Simulation summary

r2SCAN predicts that MnHf2S4 (Fd-3m) has a second-largest principal plasma energy ħω_p as a fraction of the largest of 1, a solar absorptance of a flat surface of 64 %, a daylight transmittance at a film thickness of 10 nm of 80 %, a localized surface plasmon resonance quality factor −ε_1/ε_2 at 633 nm of 0.00, a reflectance (633 nm) of 9 % and a reflectance difference between polarizations at 633 nm of 0 points. r2SCAN predicts that ZnGa3Al2As6 (P31m) has a second-largest principal plasma energy ħω_p as a fraction of the largest of 1, a solar absorptance of a flat surface of 72 %, a daylight transmittance at a film thickness of 200 nm of 21 %, a localized surface plasmon resonance quality factor −ε_1/ε_2 at 555 nm of 0.00, a reflectance (555 nm) of 25 % and a reflectance difference between polarizations at 555 nm of 4 points. r2SCAN gives Sc6N5 (C2/m) a second-largest principal plasma energy ħω_p as a fraction of the largest of 0.91, a solar absorptance of a flat surface of 68 %, a daylight transmittance at a film thickness of 200 nm of 1 %, a localized surface plasmon resonance quality factor −ε_1/ε_2 at 555 nm of 0.00, a reflectance (555 nm) of 21 % and a reflectance difference between polarizations at 555 nm of 4 points. r2SCAN predicts that CaLaSiI3 (P3m1) has a second-largest principal plasma energy ħω_p as a fraction of the largest of 1, a solar absorptance of a flat surface of 72 %, a daylight transmittance at a film thickness of 200 nm of 10 %, a localized surface plasmon resonance quality factor −ε_1/ε_2 at 555 nm of 0.00, a reflectance (555 nm) of 14 % and a reflectance difference between polarizations at 555 nm of 13 points. r2SCAN predicts that RhPdAl2 (Fm-3m) has a second-largest principal plasma energy ħω_p as a fraction of the largest of 1, a solar absorptance of a flat surface of 36 %, a daylight transmittance at a film thickness of 10 nm of 52 %, a localized surface plasmon resonance quality factor −ε_1/ε_2 at 633 nm of 0.65, a reflectance (633 nm) of 54 % and a reflectance difference between polarizations at 633 nm of 0 points. r2SCAN gives Co3GeSi5 (Cmce) a second-largest principal plasma energy ħω_p as a fraction of the largest of 0.99, a solar absorptance of a flat surface of 46 %, a daylight transmittance at a film thickness of 10 nm of 50 %, a localized surface plasmon resonance quality factor −ε_1/ε_2 at 555 nm of 0.00, a reflectance (555 nm) of 29 % and a reflectance difference between polarizations at 555 nm of 1 points. r2SCAN gives Cu2In9O2N6 (I-4m2) a second-largest principal plasma energy ħω_p as a fraction of the largest of 1, a solar absorptance of a flat surface of 66 %, a daylight transmittance at a film thickness of 200 nm of 1 %, a localized surface plasmon resonance quality factor −ε_1/ε_2 at 555 nm of 0.00, a reflectance (555 nm) of 22 % and a reflectance difference between polarizations at 555 nm of 2 points. r2SCAN+rVV10 predicts that SnBi8Se (I4) (remark: only rough, in a semimetal) has a second-largest principal plasma energy ħω_p as a fraction of the largest of 1.